Calculated properties

According to PBEsol, a neutral Au vacancy in CuAuSi [No. 216] (calculated in a cell of 24 atoms) (remark: doubtful: the cell's symmetry or starting geometry may have kept it from a lower structure) has an electronic density of states near the Fermi level (within about 0.4 eV) of 0.378 states/eV per atom.

At the HSE06 level, ZnTaVO6 [Cm] (remark: doubtful: it includes the strain energy of another functional's geometry) shows an E_mix (ref. ZnV₂O₆ and ZnTa₂O₆, both C2/m) of 10.37 meV/atom.

According to r2SCAN+D3(BJ), Nb replacing Ti (next to 8 Rh and 4 Ti) in Rh₂IrTi₃ [No. 123] (substituted fraction x = 1/12) has an electronic density of states near the Fermi level (within about 0.4 eV) of 0.890 states/eV per atom.

According to rev-vdW-DF2, a neutral Pd vacancy (site 1 of 2) in InPd₆Sb [No. 187] (calculated in a cell of 24 atoms) has an electronic density of states near the Fermi level (within about 0.4 eV) of 0.463 states/eV per atom.

According to r2SCAN+D4, Br substituting for F (2-fold site) in NaAgTl2F6 [R3] (1 in 18) (remark: doubtful: it includes the strain energy of another functional's geometry) has a substitution energy E_sub of 1.62 eV.

At the HSE06 level, the (100) surface of Rh2In2Sn [P4/mbm] (10.6 Å film) shows a theoretical bandgap energy of 0.00 eV.

At the MACE-MPA-0 (machine-learned potential) level, Bi₂Ba₂S₅ [No. 12] (remark: without LO-TO splitting) shows a highest optical phonon frequency at Γ of 252 1/cm.

At the HISS level, a neutral Te vacancy (site 2 of 2) in a sheet of In₈Te₂Se₃S₃ (calculated in a cell of 32 atoms) (remark: doubtful) shows a CBM depth below vacuum of 4.71 eV.

At the r2SCAN level, In₃N₂P [No. 146] shows an a-axis lattice constant of 6.495 angstrom and a c of 18.33 angstrom.

According to r2SCAN+rVV10, Cr replacing Al in γ-titanium aluminide [No. 123] (substituted fraction x = 1/16) has a substitution energy E_sub of 1.49 eV.

At the HISS level, As replacing Ge (site 1 of 2) in AuY₈Ge₅ [No. 82] (substituted fraction x = 1/10) shows an electronic density of states near the Fermi level (within about 0.4 eV) of 0.393 states/eV per atom.

At the r2SCAN+rVV10 level, a neutral Se vacancy (site 2 of 4) in TaZr₂HfSe₈ [No. 10] (24-site supercell, all Δμ = 0 relative to the elemental phases) (remark: doubtful: it includes the strain energy of another functional's geometry) shows a defect formation energy of 3.86 eV.